Relaxed structures from a DFT study of Ga at the coincidence interface of Mo(110) with O-terminated α-quartz SiO2(0001)

They can include metastable forms and reference structures, such as a clean host or a free molecule. Learned potentials proposed many of the starting structures, and made any amorphous part.

A periodic cell (GaMo100O72Si30), relaxed in r2SCAN with the first 35 atoms held:
203
Lattice="-5.4572 7.7176 0 -11.8239 -5.1451 0 0.0711 -0.8247 23.7967" pbc="T T T"
Mo -11.497 -1.322 0.016
Mo -6.066 6.372 0.036
Mo -10.755 -3.882 0.142
Mo -14.227 -1.244 0.085
Mo -3.311 -1.147 0.101
Mo -9.755 1.146 0.109
Mo -10.728 4.047 0.104
Mo -8.928 -1.288 0.152
Mo -15.163 1.236 0.177
Mo -4.249 1.394 0.173
Mo -5.194 3.97 0.153
Si -12.531 -2.792 21.05
Si -7.523 -2.19 21.165
Si -2.848 -1.933 21.163
Si -14.877 1.474 21.179
Si -10.098 1.715 21.177
Si -5.642 1.717 21.191
O -11.284 -2.181 21.86
O -13.486 1.748 22.001
O -7.02 1.66 22.048
O -8.462 -3.113 22.134
O -4.182 -2.129 22.053
O -1.855 1.932 22.136
O -6.837 -1.115 22.19
O -10.925 0.724 22.181
O -9.459 2.805 22.216
O -1.784 -1.354 22.317
O -4.506 1.902 22.337
O -16.039 1.476 22.351
Mo -13.236 3.101 23.634
Mo -7.103 0.399 23.694
Mo -1.542 0.508 23.728
Mo -12.432 0.595 23.664
Mo -7.851 2.904 23.659
Mo -5.852 -2.061 23.792
Mo -11.585 2.618 2.143
Mo -11.583 -5.106 2.21
Mo -9.727 -2.566 2.225
Mo -13.322 0.012 2.233
Mo -10.665 0.044 2.245
Mo -7.89 -0.006 2.249
Mo -5.205 0.036 2.21
Mo -14.247 2.587 2.201
Mo -8.795 2.593 2.159
Mo -6.121 2.616 2.205
Mo -3.34 2.594 2.226
Mo -9.715 5.157 2.216
Mo -7.019 5.181 2.212
Mo -12.468 -2.544 2.254
Mo -7.019 -2.514 2.252
Mo -2.429 0.028 2.285
Mo -4.254 5.178 2.262
Mo -9.742 1.319 4.443
Mo -7.008 1.31 4.45
Mo -13.358 3.876 4.446
Mo -10.622 3.878 4.444
Mo -7.917 3.878 4.447
Mo -10.631 -3.84 4.473
Mo -11.543 -1.281 4.483
Mo -6.082 -1.275 4.456
Mo -3.37 -1.258 4.465
Mo -14.268 -1.25 4.473
Mo -8.832 -1.249 4.467
Mo -15.185 1.312 4.459
Mo -12.445 1.317 4.461
Mo -4.273 1.311 4.477
Mo -1.548 1.315 4.467
Mo -5.183 3.871 4.469
Mo -6.089 6.444 4.476
Mo -11.552 -5.104 6.682
Mo -9.725 -2.561 6.695
Mo -7 -2.555 6.676
Mo -12.457 -2.546 6.697
Mo -13.368 0.005 6.684
Mo -10.647 0.023 6.694
Mo -7.913 0.016 6.669
Mo -5.187 0.032 6.677
Mo -2.444 0.022 6.702
Mo -14.274 2.597 6.684
Mo -11.555 2.594 6.69
Mo -8.811 2.591 6.697
Mo -6.097 2.603 6.678
Mo -3.358 2.589 6.703
Mo -9.729 5.162 6.683
Mo -7.007 5.175 6.686
Mo -4.263 5.163 6.688
Mo -10.623 -3.817 8.924
Mo -14.295 -1.273 8.941
Mo -6.1 -1.3 8.877
Mo -8.88 -1.242 8.895
Mo -3.405 -1.249 8.938
Mo -15.191 1.317 8.896
Mo -12.449 1.301 8.882
Mo -9.722 1.303 8.928
Mo -6.981 1.317 8.925
Mo -4.234 1.285 8.907
Mo -10.62 3.86 8.946
Mo -7.931 3.901 8.931
Mo -5.181 3.916 8.916
Mo -6.087 6.458 8.867
Mo -11.575 -1.274 9.01
Mo -1.527 1.311 9.004
Mo -13.372 3.863 8.959
Mo -7.942 -0.015 10.933
Mo -7.01 5.308 10.947
Mo -11.499 -5.12 11.027
Mo -13.441 0.065 11.047
Mo -11.533 2.438 10.96
Mo -5.992 2.524 10.992
Mo -7.127 -2.379 11.072
Ga -5.282 -0.002 11.052
Mo -2.237 0.072 11.147
Mo -14.217 2.577 11.137
Mo -4.299 5.204 11.124
Mo -9.575 -2.485 11.227
Mo -10.798 -0.03 11.219
Mo -3.575 2.531 11.176
Mo -9.732 4.956 11.24
Mo -8.784 2.784 11.284
O -10.181 -4.127 12.501
O -14.713 -0.974 12.497
O -4.11 -0.89 12.483
O -8.949 0.826 12.572
O -5.907 -2.838 12.742
O -12.718 2.671 12.716
O -7.186 2.832 12.735
O -5.807 5.071 12.678
O -12.431 -0.066 12.838
O -0.629 0.135 12.849
O -3.007 1.336 12.759
O -10.148 -1.381 12.889
Si -13.585 -0.791 13.717
Si -9.302 -0.269 13.741
Si -3.703 0.161 13.657
Si -11.95 3.7 13.712
Si -6.458 3.959 13.66
Si -11.152 -4.703 13.757
O -13.093 -2.189 14.31
O -15.75 1.768 14.293
O -8.002 -0.885 14.48
O -10.75 2.97 14.527
O -5.278 3.246 14.497
O -4.947 0.661 14.551
O -2.646 -0.519 14.665
O -7.501 4.623 14.686
O -7.561 -3.444 14.785
O -10.217 0.412 14.876
O -14.167 -0.047 15.018
O -11.461 -3.901 15.124
Si -5.37 1.939 15.438
Si -7.795 -2.059 15.584
Si -15.202 1.033 15.616
Si -10.52 1.803 15.631
Si -8.048 5.856 15.555
Si -12.49 -2.781 15.678
O -4.057 -2.29 16.049
O -6.86 1.714 15.988
O -4.632 5.518 16.393
O -9.103 -2.185 16.492
O -6.545 -1.758 16.539
O -11.843 1.593 16.501
O -11.665 -1.73 16.587
O -1.84 1.8 16.634
O -9.313 2.178 16.63
O -14.407 1.963 16.676
O -4.416 2.207 16.689
O -7.126 6.185 16.829
Si -5.113 -1.988 17.22
Si -7.853 1.896 17.243
Si -10.331 -1.899 17.487
Si -13.041 1.832 17.536
Si -5.674 6.059 17.508
Si -3.075 2.311 17.551
O -4.715 -0.62 17.97
O -11.536 -5.389 18.052
O -14.728 -1.319 18.074
O -7.783 0.549 18.142
O -7.452 3.153 18.172
O -10.547 4.496 18.265
O -10.106 -0.551 18.354
O -12.798 3.203 18.363
O -10.434 -3.118 18.521
O -13.089 0.608 18.585
O -3.251 1.378 18.849
O -5.783 5.077 18.772
Si -10.949 -4.458 19.221
Si -8.779 -0.165 19.203
Si -13.916 -0.592 19.27
Si -4.09 0.074 19.275
Si -11.528 3.671 19.255
Si -6.685 3.897 19.38
O -8.208 -1.512 19.871
O -10.866 2.365 19.917
O -12.975 -1.689 19.958
O -3.009 -0.874 19.982
O -15.188 2.584 20.047
O -5.655 2.941 20.152
O -12.141 -4.147 20.26
O -5.294 0.408 20.305
O -14.867 0.037 20.424
O -8.985 0.833 20.433
O -6.399 -3.122 20.513
O -7.747 4.437 20.473

A periodic cell (GaMo100O72Si30), relaxed in r2SCAN with the first 35 atoms held:
203
Lattice="-5.4572 7.7176 0 -11.8239 -5.1451 0 0.0711 -0.8247 23.7967" pbc="T T T"
Mo -11.497 -1.322 0.016
Mo -6.066 6.372 0.036
Mo -10.755 -3.882 0.142
Mo -14.227 -1.244 0.085
Mo -3.311 -1.147 0.101
Mo -9.755 1.146 0.109
Mo -10.728 4.047 0.104
Mo -8.928 -1.288 0.152
Mo -15.163 1.236 0.177
Mo -4.249 1.394 0.173
Mo -5.194 3.97 0.153
Si -12.531 -2.792 21.05
Si -7.523 -2.19 21.165
Si -2.848 -1.933 21.163
Si -14.877 1.474 21.179
Si -10.098 1.715 21.177
Si -5.642 1.717 21.191
O -11.284 -2.181 21.86
O -13.486 1.748 22.001
O -7.02 1.66 22.048
O -8.462 -3.113 22.134
O -4.182 -2.129 22.053
O -1.855 1.932 22.136
O -6.837 -1.115 22.19
O -10.925 0.724 22.181
O -9.459 2.805 22.216
O -1.784 -1.354 22.317
O -4.506 1.902 22.337
O -16.039 1.476 22.351
Mo -13.236 3.101 23.634
Mo -7.103 0.399 23.694
Mo -1.542 0.508 23.728
Mo -12.432 0.595 23.664
Mo -7.851 2.904 23.659
Mo -5.852 -2.061 23.792
Mo -11.584 2.62 2.147
Mo -11.578 -5.103 2.213
Mo -9.721 -2.565 2.228
Mo -13.32 0.014 2.232
Mo -10.664 0.045 2.247
Mo -5.201 0.038 2.21
Mo -14.247 2.583 2.199
Mo -8.793 2.592 2.159
Mo -6.12 2.619 2.206
Mo -3.335 2.594 2.225
Mo -9.713 5.157 2.218
Mo -7.017 5.184 2.21
Mo -12.466 -2.541 2.256
Mo -7.019 -2.511 2.252
Mo -7.888 -0.005 2.251
Mo -2.426 0.03 2.284
Mo -4.252 5.173 2.266
Mo -9.738 1.321 4.442
Mo -10.619 3.879 4.437
Mo -10.629 -3.843 4.465
Mo -14.265 -1.253 4.482
Mo -11.536 -1.279 4.482
Mo -6.077 -1.271 4.452
Mo -3.364 -1.255 4.466
Mo -8.832 -1.245 4.471
Mo -15.177 1.32 4.46
Mo -12.442 1.317 4.462
Mo -7.004 1.313 4.457
Mo -4.272 1.315 4.474
Mo -1.54 1.316 4.468
Mo -13.353 3.887 4.459
Mo -7.913 3.879 4.456
Mo -5.179 3.879 4.458
Mo -6.086 6.443 4.476
Mo -11.536 -5.098 6.685
Mo -6.994 -2.551 6.672
Mo -12.444 -2.543 6.699
Mo -9.723 -2.544 6.708
Mo -13.354 0.011 6.683
Mo -10.637 0.03 6.707
Mo -7.902 0.017 6.669
Mo -5.174 0.033 6.679
Mo -2.432 0.027 6.694
Mo -14.275 2.6 6.683
Mo -11.54 2.595 6.691
Mo -8.817 2.603 6.681
Mo -6.09 2.606 6.686
Mo -3.354 2.605 6.694
Mo -9.735 5.173 6.702
Mo -6.99 5.175 6.687
Mo -4.263 5.166 6.693
Mo -10.608 -3.816 8.928
Mo -14.281 -1.274 8.937
Mo -6.109 -1.274 8.933
Mo -3.363 -1.261 8.922
Mo -8.849 -1.241 8.922
Mo -15.17 1.308 8.897
Mo -12.452 1.311 8.876
Mo -9.685 1.293 8.947
Mo -6.993 1.339 8.872
Mo -4.201 1.283 8.883
Mo -13.362 3.856 8.93
Mo -10.62 3.865 8.931
Mo -5.17 3.905 8.945
Mo -6.089 6.464 8.877
Mo -11.558 -1.252 9.023
Mo -1.508 1.33 8.996
Mo -7.931 3.902 8.951
Mo -5.145 0.047 10.924
Mo -11.465 -5.119 11.022
Mo -7.092 -2.483 11.039
Mo -13.409 0.073 11.049
Mo -5.963 2.415 11.026
Mo -11.541 2.474 10.958
Mo -7.008 5.335 10.954
Ga -7.808 0.044 11.069
Mo -14.232 2.583 11.141
Mo -4.316 5.196 11.123
Mo -9.522 -2.474 11.198
Mo -10.842 -0.021 11.198
Mo -2.275 0.076 11.177
Mo -3.521 2.536 11.204
Mo -8.842 2.781 11.242
Mo -9.789 4.954 11.292
O -10.193 -4.101 12.507
O -14.71 -0.957 12.492
O -4.098 -0.857 12.511
O -8.926 0.87 12.558
O -12.723 2.711 12.715
O -7.186 2.896 12.662
O -5.803 5.106 12.693
O -5.899 -2.789 12.809
O -10.113 -1.329 12.815
O -0.631 0.14 12.821
O -2.973 1.37 12.833
O -12.436 -0.021 12.866
Si -6.463 3.979 13.646
Si -13.588 -0.766 13.723
Si -9.284 -0.229 13.708
Si -3.68 0.189 13.702
Si -11.957 3.723 13.732
Si -11.166 -4.691 13.752
O -13.064 -2.157 14.299
O -15.752 1.787 14.292
O -8.005 -0.88 14.458
O -10.77 2.973 14.546
O -5.301 3.229 14.475
O -4.93 0.658 14.604
O -2.626 -0.527 14.683
O -7.517 4.612 14.681
O -7.58 -3.441 14.805
O -10.214 0.416 14.853
O -14.2 -0.053 15.026
O -11.497 -3.91 15.126
Si -5.393 1.949 15.453
Si -7.809 -2.041 15.577
Si -15.222 1.043 15.617
Si -10.536 1.792 15.629
Si -8.06 5.841 15.563
Si -12.512 -2.773 15.676
O -4.079 -2.289 16.036
O -6.891 1.717 15.98
O -4.66 5.529 16.38
O -9.123 -2.152 16.481
O -6.562 -1.738 16.539
O -11.863 1.558 16.489
O -11.69 -1.743 16.61
O -1.896 1.821 16.596
O -9.34 2.167 16.644
O -14.423 1.957 16.688
O -4.47 2.255 16.72
O -7.154 6.153 16.851
Si -5.128 -1.979 17.214
Si -7.874 1.893 17.245
Si -10.344 -1.9 17.492
Si -13.047 1.823 17.535
Si -3.105 2.329 17.55
Si -5.692 6.054 17.512
O -4.715 -0.615 17.964
O -11.561 -5.389 18.053
O -14.737 -1.308 18.081
O -7.797 0.544 18.14
O -7.463 3.148 18.174
O -10.557 4.507 18.261
O -10.122 -0.558 18.37
O -12.791 3.197 18.352
O -10.423 -3.133 18.512
O -13.093 0.61 18.597
O -3.254 1.38 18.839
O -5.779 5.067 18.773
Si -10.953 -4.464 19.217
Si -8.788 -0.17 19.207
Si -13.918 -0.592 19.277
Si -4.09 0.075 19.272
Si -11.528 3.671 19.251
Si -6.689 3.893 19.378
O -8.208 -1.515 19.87
O -10.858 2.368 19.913
O -12.976 -1.694 19.955
O -3.01 -0.872 19.982
O -15.192 2.573 20.038
O -5.658 2.938 20.15
O -12.137 -4.146 20.261
O -5.293 0.409 20.304
O -14.866 0.031 20.436
O -8.985 0.828 20.438
O -6.404 -3.128 20.512
O -7.749 4.437 20.471

A periodic cell (GaMo100O72Si30), relaxed in r2SCAN with the first 35 atoms held:
203
Lattice="-5.4572 7.7176 0 -11.8239 -5.1451 0 0.0711 -0.8247 23.7967" pbc="T T T"
Mo -11.497 -1.322 0.016
Mo -6.066 6.372 0.036
Mo -10.755 -3.882 0.142
Mo -14.227 -1.244 0.085
Mo -3.311 -1.147 0.101
Mo -9.755 1.146 0.109
Mo -10.728 4.047 0.104
Mo -8.928 -1.288 0.152
Mo -15.163 1.236 0.177
Mo -4.249 1.394 0.173
Mo -5.194 3.97 0.153
Si -12.531 -2.792 21.05
Si -7.523 -2.19 21.165
Si -2.848 -1.933 21.163
Si -14.877 1.474 21.179
Si -10.098 1.715 21.177
Si -5.642 1.717 21.191
O -11.284 -2.181 21.86
O -13.486 1.748 22.001
O -7.02 1.66 22.048
O -8.462 -3.113 22.134
O -4.182 -2.129 22.053
O -1.855 1.932 22.136
O -6.837 -1.115 22.19
O -10.925 0.724 22.181
O -9.459 2.805 22.216
O -1.784 -1.354 22.317
O -4.506 1.902 22.337
O -16.039 1.476 22.351
Mo -13.236 3.101 23.634
Mo -7.103 0.399 23.694
Mo -1.542 0.508 23.728
Mo -12.432 0.595 23.664
Mo -7.851 2.904 23.659
Mo -5.852 -2.061 23.792
Mo -11.592 2.617 2.145
Mo -11.586 -5.107 2.212
Mo -9.731 -2.567 2.228
Mo -7.03 -2.514 2.249
Mo -13.329 0.011 2.232
Mo -10.674 0.041 2.245
Mo -7.899 -0.008 2.249
Mo -5.211 0.035 2.205
Mo -14.256 2.584 2.202
Mo -8.802 2.588 2.152
Mo -6.127 2.614 2.204
Mo -3.343 2.592 2.226
Mo -9.722 5.158 2.215
Mo -7.025 5.18 2.207
Mo -12.474 -2.544 2.254
Mo -2.432 0.027 2.281
Mo -4.259 5.172 2.264
Mo -6.096 -1.279 4.449
Mo -9.757 1.315 4.439
Mo -7.022 1.31 4.446
Mo -10.641 3.868 4.428
Mo -7.93 3.877 4.446
Mo -10.646 -3.839 4.479
Mo -14.28 -1.258 4.486
Mo -11.555 -1.28 4.483
Mo -8.849 -1.25 4.466
Mo -3.384 -1.259 4.458
Mo -15.192 1.313 4.466
Mo -12.467 1.312 4.463
Mo -4.286 1.307 4.468
Mo -1.554 1.308 4.468
Mo -13.37 3.878 4.458
Mo -5.193 3.871 4.457
Mo -6.096 6.439 4.475
Mo -11.554 -5.118 6.681
Mo -12.47 -2.552 6.713
Mo -9.75 -2.565 6.712
Mo -7.02 -2.564 6.665
Mo -13.38 0.007 6.697
Mo -10.671 0.021 6.701
Mo -7.941 0.008 6.669
Mo -5.206 0.03 6.672
Mo -2.452 0.024 6.684
Mo -14.305 2.589 6.693
Mo -11.567 2.587 6.692
Mo -8.852 2.597 6.674
Mo -6.112 2.591 6.669
Mo -3.385 2.591 6.683
Mo -9.751 5.157 6.674
Mo -7.013 5.163 6.666
Mo -4.287 5.161 6.707
Mo -6.118 -1.297 8.884
Mo -3.406 -1.313 8.863
Mo -8.887 -1.234 8.897
Mo -15.205 1.297 8.913
Mo -12.483 1.301 8.907
Mo -9.762 1.303 8.947
Mo -7.058 1.341 8.881
Mo -4.269 1.264 8.906
Mo -1.527 1.331 8.889
Mo -13.393 3.848 8.948
Mo -10.637 3.854 8.943
Mo -7.951 3.866 8.919
Mo -5.192 3.885 8.909
Mo -6.117 6.451 8.906
Mo -10.649 -3.827 8.972
Mo -14.312 -1.28 8.956
Mo -11.579 -1.264 9.05
Ga -2.404 0.014 10.947
Mo -7.125 -2.495 11.006
Mo -7.885 0.019 10.964
Mo -5.381 0.001 10.989
Mo -11.56 2.488 11.048
Mo -6.041 2.484 11.018
Mo -7.05 5.214 10.953
Mo -11.519 -5.176 11.105
Mo -13.454 0.058 11.061
Mo -9.559 -2.49 11.234
Mo -10.842 -0.068 11.241
Mo -14.296 2.546 11.17
Mo -3.594 2.524 11.177
Mo -8.838 2.669 11.222
Mo -9.613 5.243 11.175
Mo -4.333 5.161 11.16
O -14.724 -1.026 12.522
O -11.339 4.424 12.483
O -10.059 -4.044 12.567
O -8.912 0.836 12.588
O -3.033 1.126 12.643
O -4.555 -0.985 12.658
O -7.225 2.886 12.703
O -5.821 5.082 12.721
O -12.422 -0.163 12.834
O -12.843 2.468 12.807
O -10.121 -1.369 12.889
O -0.455 0.126 12.937
Si -3.73 0.038 13.63
Si -13.579 -0.868 13.726
Si -9.266 -0.272 13.742
Si -12.004 3.526 13.702
Si -6.437 3.932 13.676
Si -10.994 -4.663 13.818
O -13.087 -2.274 14.307
O -15.562 1.819 14.33
O -5.23 3.16 14.418
O -7.947 -0.874 14.465
O -2.607 -0.723 14.49
O -10.783 2.887 14.548
O -7.522 -3.415 14.719
O -4.787 0.627 14.696
O -7.433 4.481 14.811
O -10.182 0.366 14.899
O -14.138 -0.126 15.043
O -11.369 -3.895 15.193
Si -5.3 1.934 15.465
Si -8.012 5.785 15.544
Si -7.756 -2.055 15.563
Si -15.131 0.998 15.637
Si -12.461 -2.809 15.693
Si -10.489 1.748 15.664
O -6.795 1.69 16.002
O -4.026 -2.313 16.062
O -4.619 5.53 16.358
O -9.079 -2.189 16.453
O -6.516 -1.779 16.536
O -11.656 -1.726 16.589
O -11.784 1.53 16.568
O -1.824 1.786 16.648
O -9.261 2.163 16.614
O -14.347 1.894 16.73
O -4.399 2.32 16.724
O -7.105 6.232 16.797
Si -5.081 -1.977 17.223
Si -7.804 1.886 17.24
Si -10.303 -1.903 17.461
Si -5.657 6.07 17.481
Si -12.984 1.813 17.59
Si -3.043 2.342 17.565
O -4.687 -0.593 17.95
O -11.509 -5.388 18.044
O -14.662 -1.283 18.067
O -7.749 0.548 18.154
O -7.431 3.152 18.168
O -10.071 -0.554 18.324
O -10.512 4.531 18.296
O -12.756 3.222 18.352
O -10.4 -3.12 18.501
O -13.03 0.635 18.686
O -5.774 5.079 18.741
O -3.242 1.406 18.86
Si -10.931 -4.451 19.211
Si -8.762 -0.166 19.199
Si -13.892 -0.575 19.298
Si -4.078 0.093 19.27
Si -11.501 3.691 19.263
Si -6.669 3.906 19.371
O -8.197 -1.516 19.865
O -10.845 2.377 19.913
O -12.969 -1.685 19.973
O -3.01 -0.863 19.988
O -15.178 2.587 20.048
O -12.128 -4.135 20.243
O -5.649 2.953 20.162
O -5.294 0.417 20.292
O -14.877 0.033 20.432
O -8.991 0.822 20.433
O -6.393 -3.124 20.53
O -7.738 4.449 20.458

A periodic cell (GaMo100O72Si30), relaxed in r2SCAN with the first 35 atoms held:
203
Lattice="-5.4572 7.7176 0 -11.8239 -5.1451 0 0.0711 -0.8247 23.7967" pbc="T T T"
Mo -11.497 -1.322 0.016
Mo -6.066 6.372 0.036
Mo -10.755 -3.882 0.142
Mo -14.227 -1.244 0.085
Mo -3.311 -1.147 0.101
Mo -9.755 1.146 0.109
Mo -10.728 4.047 0.104
Mo -8.928 -1.288 0.152
Mo -15.163 1.236 0.177
Mo -4.249 1.394 0.173
Mo -5.194 3.97 0.153
Si -12.531 -2.792 21.05
Si -7.523 -2.19 21.165
Si -2.848 -1.933 21.163
Si -14.877 1.474 21.179
Si -10.098 1.715 21.177
Si -5.642 1.717 21.191
O -11.284 -2.181 21.86
O -13.486 1.748 22.001
O -7.02 1.66 22.048
O -8.462 -3.113 22.134
O -4.182 -2.129 22.053
O -1.855 1.932 22.136
O -6.837 -1.115 22.19
O -10.925 0.724 22.181
O -9.459 2.805 22.216
O -1.784 -1.354 22.317
O -4.506 1.902 22.337
O -16.039 1.476 22.351
Mo -13.236 3.101 23.634
Mo -7.103 0.399 23.694
Mo -1.542 0.508 23.728
Mo -12.432 0.595 23.664
Mo -7.851 2.904 23.659
Mo -5.852 -2.061 23.792
Mo -11.586 2.62 2.147
Mo -11.581 -5.102 2.214
Mo -9.723 -2.566 2.226
Mo -13.323 0.015 2.228
Mo -10.665 0.045 2.244
Mo -5.201 0.038 2.209
Mo -14.248 2.587 2.197
Mo -8.792 2.596 2.152
Mo -6.118 2.618 2.204
Mo -3.335 2.594 2.228
Mo -9.715 5.158 2.215
Mo -7.018 5.186 2.21
Mo -12.467 -2.541 2.256
Mo -7.019 -2.51 2.25
Mo -7.891 -0.003 2.251
Mo -2.427 0.029 2.279
Mo -4.252 5.175 2.263
Mo -9.742 1.32 4.445
Mo -10.621 3.88 4.436
Mo -7.917 3.88 4.448
Mo -10.627 -3.84 4.47
Mo -14.268 -1.251 4.478
Mo -11.542 -1.277 4.472
Mo -6.079 -1.273 4.45
Mo -3.364 -1.251 4.465
Mo -8.829 -1.247 4.462
Mo -15.176 1.316 4.466
Mo -12.45 1.322 4.453
Mo -7.008 1.312 4.452
Mo -4.269 1.315 4.473
Mo -1.543 1.319 4.467
Mo -13.363 3.89 4.462
Mo -5.183 3.877 4.461
Mo -6.087 6.449 4.476
Mo -11.54 -5.097 6.683
Mo -6.994 -2.554 6.669
Mo -12.447 -2.54 6.69
Mo -9.733 -2.53 6.721
Mo -13.342 0.012 6.692
Mo -10.635 0.041 6.669
Mo -7.9 0.018 6.668
Mo -5.179 0.033 6.683
Mo -2.431 0.032 6.701
Mo -14.273 2.596 6.677
Mo -11.547 2.607 6.682
Mo -8.816 2.61 6.68
Mo -6.091 2.609 6.678
Mo -3.36 2.602 6.688
Mo -9.727 5.17 6.687
Mo -6.989 5.176 6.685
Mo -4.266 5.178 6.684
Mo -10.586 -3.854 8.921
Mo -14.333 -1.265 8.911
Mo -6.08 -1.279 8.901
Mo -8.837 -1.249 8.899
Mo -3.354 -1.25 8.917
Mo -15.174 1.32 8.888
Mo -12.46 1.319 8.872
Mo -9.723 1.293 8.9
Mo -7.01 1.344 8.894
Mo -4.222 1.282 8.892
Mo -10.615 3.873 8.942
Mo -7.928 3.893 8.944
Mo -5.167 3.907 8.936
Mo -6.08 6.466 8.87
Mo -1.499 1.363 9.011
Mo -13.354 3.869 8.95
Ga -11.606 -1.318 9.094
Mo -5.196 0.039 10.942
Mo -6.989 5.325 10.937
Mo -11.471 -5.125 11.021
Mo -7.899 0.003 10.958
Mo -13.377 0.059 11.007
Mo -5.968 2.44 11.044
Mo -11.498 2.459 10.969
Mo -7.122 -2.389 11.11
Mo -4.28 5.214 11.125
Mo -9.541 -2.499 11.23
Mo -10.717 0.111 11.217
Mo -2.257 0.089 11.167
Mo -3.522 2.544 11.205
Mo -14.203 2.581 11.156
Mo -8.774 2.793 11.282
Mo -9.753 4.969 11.266
O -10.189 -4.14 12.512
O -14.7 -0.965 12.487
O -4.111 -0.838 12.494
O -8.957 0.796 12.582
O -12.706 2.695 12.711
O -7.183 2.841 12.728
O -5.797 5.064 12.67
O -5.888 -2.82 12.788
O -12.418 -0.037 12.832
O -0.638 0.128 12.824
O -2.963 1.375 12.822
O -10.142 -1.41 12.881
Si -13.57 -0.763 13.705
Si -3.68 0.199 13.69
Si -11.933 3.697 13.73
Si -6.455 3.967 13.659
Si -11.173 -4.709 13.755
Si -9.312 -0.31 13.75
O -13.061 -2.155 14.299
O -15.781 1.758 14.3
O -8.001 -0.911 14.485
O -10.74 2.942 14.53
O -5.283 3.25 14.503
O -4.932 0.672 14.586
O -2.637 -0.523 14.677
O -7.507 4.624 14.68
O -7.541 -3.466 14.816
O -10.214 0.382 14.889
O -14.172 -0.036 15.009
O -11.494 -3.914 15.122
Si -5.382 1.953 15.457
Si -7.792 -2.076 15.598
Si -15.211 1.032 15.617
Si -10.523 1.776 15.636
Si -8.051 5.849 15.562
Si -12.502 -2.772 15.671
O -4.063 -2.293 16.048
O -6.88 1.719 15.982
O -4.632 5.511 16.405
O -9.109 -2.203 16.494
O -11.854 1.571 16.494
O -6.55 -1.755 16.559
O -11.672 -1.745 16.602
O -1.88 1.821 16.6
O -9.328 2.16 16.648
O -14.414 1.963 16.677
O -4.455 2.233 16.726
O -7.13 6.169 16.837
Si -5.112 -1.985 17.226
Si -7.86 1.895 17.248
Si -10.332 -1.907 17.493
Si -13.044 1.83 17.533
Si -5.676 6.056 17.515
Si -3.091 2.324 17.553
O -11.545 -5.384 18.05
O -4.704 -0.616 17.967
O -14.729 -1.311 18.08
O -7.775 0.552 18.149
O -7.453 3.159 18.168
O -10.1 -0.553 18.348
O -10.54 4.501 18.275
O -12.789 3.205 18.352
O -10.432 -3.118 18.535
O -13.093 0.615 18.593
O -3.241 1.38 18.847
O -5.784 5.081 18.784
Si -10.953 -4.461 19.224
Si -8.777 -0.166 19.203
Si -13.914 -0.59 19.276
Si -4.083 0.078 19.275
Si -11.526 3.67 19.254
Si -6.688 3.898 19.381
O -8.206 -1.513 19.87
O -10.866 2.363 19.916
O -12.972 -1.689 19.956
O -3.004 -0.873 19.982
O -15.19 2.577 20.042
O -5.658 2.938 20.149
O -12.142 -4.15 20.264
O -5.288 0.41 20.304
O -14.865 0.033 20.433
O -8.986 0.831 20.433
O -6.403 -3.127 20.514
O -7.751 4.435 20.474
